Q: What does r2SCAN give for a Ga atom (bonded to 4 O at 1.82 to 1.86 Å) in low-density a-InGaZnO4 (ρ = 5.24 g/cm³) (defect-free quenched configuration #2) (remark: such values missed their lab check; a learned potential made the glass)?
A: The quadrupole coupling C_Q of ⁷¹Ga is 8.6 MHz and the field-gradient asymmetry η is 0.68.